Computed values

formula; space group; case; functional; remark; result
hexagonal boron nitride; -; Mg_B, total spin moment of 1 μB in the 0 charge state and 0 μB in the -1 charge state; DD-r2SCAN; it has rearranged away from the named sites; "transition level ε(0/-1) measured from the VBM 2.46 eV; transition level ε(0/-1) measured down from the CBM 4.28 eV"
AlN(0001), with OH on three in four of the top Al atoms and H2O on the rest; -; "O atom (in a molecule with no bond to the surface; bonded to 3 H; donating 3 H bonds to O) of intact adsorbed H2O, coverage 1.00 per nm²"; r2SCAN ΔSCF on r2SCAN+rVV10 geometries; "not checked against measurements; the slab has an unscreened polarization field; the surface is metastable, as it has a lower form"; "O 1s chemical shift referenced to the oxygen atom bonded to 2 H in the free H2O molecule -1.75 eV; initial-state contribution to the oxygen 1s chemical shift from oxygen with 2 bonded hydrogen neighbours in H2O vapour 0.54 eV; screening contribution to the O 1s binding energy shift with respect to O bound to 2 H atoms in gaseous H2O -2.29 eV"
cluster of 3 Nb atoms on Cu(100); -; minimum-energy surface-parallel geometry; r2SCAN+rVV10; -; "shortest Nb-Nb distance in the cluster 2.42 Å; nearest-neighbor distance to a surface Cu atom 2.52 Å; qB(cluster) 1.21 e; Hirshfeld net spin population N↑ − N↓ of the cluster 0.0 μ_B; cluster–substrate binding energy excluding the relaxation of the detached cluster (positive = bound) 8.54 eV"
Ge(111), with one H on each top Ge atom; -; etch step (*Ge)SiBr3 + Br(g) → *Ge• + SiBr4(g) (Br• breaking the last Si-Ge back bond, from the Si side), 1.25 nm² cell; r2SCAN+rVV10; "not checked against measurements; the gas has taken charge in one state, which semilocal DFT tends to put too low; without the halogen atom's spin-orbit coupling"; reactant adsorption energy before reaction (negative means binding) -0.38 eV
ordered Hf0.5Zr0.5O2; Pc; C_O-Si_Hf complex, polar orthorhombic phase, Hf and Zr in alternate (001) planes, charge -1, spin 1/2, on the O site with 2 Hf and 2 Zr at a mean 2.19 Å, about C1 symmetry, nucleus: Hf with 6 O at 2.04 to 2.36 Å and 1 C at 2.35 Å, 2.35 Å from the atom with the most spin; PBEsol on HSE06 geometries; "this charge is never the stable one; the isotropic part lacks core polarization"; "isotropic hyperfine coupling constant of ¹⁷⁷Hf 55.0 MHz; ¹⁷⁷Hf anisotropic hyperfine parameter b (A∥ = a + 2b) 9.07 MHz"
additional ruthenium atom in the amorphous GeO2 matrix; -; charge: 0, configurational average over supercells; PBEsol on r2SCAN geometries; "not checked against measurements; a learned potential made the glass; an electronic state is unsure; a lower path may be missing"; Em for migration 10 Å away from the lowest-energy site 2.75 eV
reaction Rh(acac)(cod)* + O* → Rh(cyclo[CCH2CH2CHCHCH2CH2CH])(acac)* + OH* on Rh(211); -; acac: acetylacetonate, cod: 1,5-cyclooctadiene; r2SCAN+rVV10//rev-vdW-DF2; "the same calculation in rev-vdW-DF2 missed its lab check; the slab's lower magnetic state isn't used"; activation energy Ea (reference: reactants adsorbed separately) 1.35 eV
amorphous mixed oxide of indium, gallium and zinc in the atomic proportions 10:1:1; -; "In atom (neighbours O at 2.11, 2.18, 2.28, 2.31, 2.35, 2.43 and 2.58 Å; nearest metal In at 3.03 Å; 4.6 Å from the defect) at an O vacancy (charge +1; the missing O was bonded to 2 In and 1 Ga; nearest metals In at 1.8 Å, In at 2.2 Å, Ga at 2.8 Å, In at 3.2 Å and In at 3.5 Å)"; HSE06 on r2SCAN geometries; "a learned potential made the glass; it may ionize in a larger cell; this form is never the stable one in HSE06"; "integrated s spin density within the atom's PAW sphere 0.002 electrons; p-orbital spin population in the atom's PAW sphere 0.000 electrons; local d spin magnetization in the PAW sphere 0.000 electrons"
amorphous Ga-Zn-O with Ga:Zn = 2:1; -; "Ga atom (bonded to 4 O; 3.60 Å from the defect) at an O vacancy (charge +2; the missing O was bonded to 2 Ga and 1 Zn; nearest metals Ga at 2.0 Å, Ga at 2.3 Å, Zn at 2.5 Å, Ga at 3.1 Å and Ga at 3.4 Å)"; DFT-r2SCAN; "such values missed their lab check; a learned potential made the glass; includes a lasting rearrangement of the glass"; "⁷¹Ga quadrupole coupling C_Q (eQV_zz/h) 24.1 MHz; EFG asymmetry parameter η 0.75"
RuAl-on-RuAl(100) thermal ALD (Al-terminated starting surface, Ru(CO)5 pulse, then Al(CH3)2Cl pulse, then H2 pulse); -; doses: 10 Pa for 2 s then 100 Pa for 10 s then 100 Pa for 10 s, with 5 s purges; a mean-field microkinetic model on rev-vdW-DF2 (worse than guessing on published processes); "this model missed its lab check; growth from the precursor alone may be false; the model has no sink for the precursor's carbon, so any that stays limits growth; no growth of RuAl, with solid Al2O3 favoured; that may be false, as this functional puts deposition too far uphill; not yet steady"; net GPC (Al, 300 °C) 0.013 atoms/nm²
amorphous Ga-Zn-O with Ga:Zn = 5:1; -; "O atom (bonded to 2 Ga and 1 Zn; 3.01 Å from the defect) at an O vacancy with one H 2.2 Å away (charge -1; as H on metal; the missing O was bonded to 2 Ga and 1 Zn; the metals nearest to the vacant site are Ga at 1.6 Å, Ga at 1.7 Å, Zn at 2.4 Å, Ga at 3.0 Å and Ga at 3.1 Å)"; DFT-r2SCAN; "such values missed their lab check; a learned potential made the glass; metals trap two of the electrons"; "¹⁷O quadrupole coupling C_Q (eQV_zz/h) 5.20 MHz; EFG asymmetry parameter η 0.18"
cubic BAs; F-43m; interstitial H, charge 0, C3v symmetry, local vibrational mode: the 3rd highest of 4, mostly of atoms other than the defect's H, in a phonon gap; DFT-r2SCAN; "its lab check passed, but had no case like this; less sure, as it changed much with one k-point"; "H→D isotope shift of the defect's harmonic vibrational frequency -8.7 cm-1; harmonic frequency ratio r = ω(H)/ω(D) for deuterium substitution of the defect's hydrogen 1.015"
reaction Al(N(CH3)2)3* → Al(N(CH3)2)2* + N(CH3)2* on Al-terminated θ-CuAl2(001) precovered with 2.2 dmap per nm²; -; 1.83 nm² cell, dmap: 1-dimethylamino-2-propoxide; RPBE//rev-vdW-DF2; "the surface itself rearranges; the layer rearranges into a higher form than its reference, and a lower one may exist"; ETS(covered) − ETS(clean), both relative to the gas phase 2.94 eV
amorphous mixed oxide of indium, gallium and zinc in the atomic proportions 5:1:3; -; "Zn atom (bonded to 4 O; 3.83 Å from the defect) at interstitial H (charge +1; as a hydroxyl; nearest metals Ga at 2.5 Å, In at 2.6 Å, In at 2.6 Å, In at 2.9 Å and In at 3.1 Å)"; DFT-r2SCAN; "not checked against measurements; a learned potential made the glass; without the cell's charged background, about 0.2 eV higher per unit of positive charge; with the core hole its sign may differ"; "ΔEB(Zn 1s, initial state) with respect to the pristine-film Zn average 0.47 eV; initial-state contribution to the Zn 1s binding energy shift, referenced to the same atom with no defect present 0.00 eV"
Si_W with an adjacent S vacancy in freestanding single-layer 2H-WS2; -; -; DFT-HSE06; such sites, shapes and spins missed their lab check; "N_↑ − N_↓ (q = +1) 1 μ_B; nearest-neighbour Si–S distance in charge state +1 2.20 Å; Bader charge of the Si atom in charge state +1 2.21 e; N_↑ − N_↓ (q = 0) 0.0 μ_B; nearest-neighbour Si–S distance in charge state 0 2.22 Å; Bader charge of the Si atom in charge state 0 2.26 e"
gallium nitride (GaN); -; Mn_Ga-V_Ga complex, -3 charge state, spin-2, near-Cs symmetry; PBEsol on HSE06 geometries; may be spin-contaminated; "spin population summed over all Ga atoms 0.16 electrons; spin population summed over all Mn atoms 3.62 electrons; spin population summed over all N atoms 0.22 electrons"
reaction Ru(acac)2(CO)2* → Ru(acac)2(CO)* + CO* on Ru(10-15) precovered with 4.1 CH3 per nm²; -; 1.69 nm² cell, acac: acetylacetonate; optB88-vdW//rev-vdW-DF2; the same calculation in rev-vdW-DF2 missed its lab check on clean surfaces' barriers; activation energy (Ea) relative to the adsorbed reactant state 0.08 eV
the reaction cyclo[C(CHO)CHCHCHCH]* → cyclo[C(CO)CHCHCHCH]* + H* on Pt(111); -; -; optB88-vdW//rev-vdW-DF2; not checked against measurements; reaction energy at infinite separation of the adsorbed species -0.41 eV
amorphous mixed oxide of indium, gallium and zinc in the atomic proportions 2:1:2; -; In atom (bonded to 6 O at 2.10 to 2.24 Å), pristine, quenched model 5; LAK on r2SCAN geometries; "such values missed their lab check, which had only other elements; a learned potential made the glass"; quadrupole coupling constant C_Q of ¹¹⁵In 133 MHz
quartz-type germanium dioxide; -; V_O, μ_tot(q = +1) = 1 μB, μ_tot(q = 0) = 0 μB, q = 0 in a metastable atomic configuration; DFT-r2SCAN; "one charge is never the lowest (negative U); such values missed their lab check"; photoluminescence linewidth at 0 K for recombination of a valence-band hole with the defect in charge state 0 0.50 eV
amorphous mixed oxide of indium, gallium and zinc in the atomic proportions 3:1:1; -; "Zn atom (neighbours O at 2.04, 2.05, 2.05 and 2.27 Å; H at 1.92 Å; nearest metal In at 3.13 Å; 1.92 Å from the defect) at interstitial H (charge -1; as H on metal; nearest metals Zn at 1.9 Å, In at 1.9 Å, In at 2.1 Å, In at 3.1 Å and In at 3.2 Å)"; r2SCAN ΔSCF; "not checked against measurements; a learned potential made the glass; usually not the lowest form at this charge; includes a lasting rearrangement of the glass; without the cell's charged background, about 0.2 eV higher per unit of positive charge"; Zn 2p chemical shift in binding energy, referenced to the average of all Zn sites in the defect-free film 0.30 eV
BH3(ads) → BH2(ads) + H(ads) on Mo(321) at a Br precoverage of 7.2 nm⁻²; -; surface cell area 1.11 nm²; harmonic transition-state theory on optB88-vdW//rev-vdW-DF2; "the same calculation in rev-vdW-DF2 missed its lab check on clean surfaces' barriers; any barrier to entering the layer is left out"; log10 of the unblocked reaction probability per gas-surface encounter at 300 °C (no blocking by the layer) 0.0
amorphous In-Zn oxide (In:Zn = 1:3); -; "Zn atom (neighbours O at 1.97, 1.98 and 2.12 Å; H at 1.63 Å; nearest metal Zn at 2.93 Å; 1.63 Å from the defect) at interstitial H (charge -1; as H on metal; nearest metals Zn at 1.6 Å, Zn at 1.7 Å, Zn at 2.8 Å, Zn at 3.1 Å and Zn at 3.2 Å)"; LAK on r2SCAN geometries; "such values missed their lab check; a learned potential made the glass; usually not the lowest form at this charge; includes a lasting rearrangement of the glass"; "⁶⁷Zn quadrupole coupling C_Q (eQV_zz/h) 12.3 MHz; EFG asymmetry parameter η 0.31"
clean (110) surface of GaAs; -; "Si atom (in Cl2HSi; bonded to H and 2 Cl, and to As of the surface) of reacted SiHCl3 (split into Cl2HSi (on As) and Cl (on Ga)), at a coverage of 0.74/nm²"; PBEsol ΔSCF on r2SCAN+rVV10 geometries; "not checked against measurements; other products may be lower"; Si 2p3/2 CLS (ref. Si bonded to H and 3 Cl in SiHCl3 gas) -2.54 eV